Calculated properties

formula, symmetry, functional, total magnetization from a noncollinear calculation [μB per formula unit]
Li4Fe7O12, P2_1, "r2SCAN+U, by a search for non-collinear orders", 0.00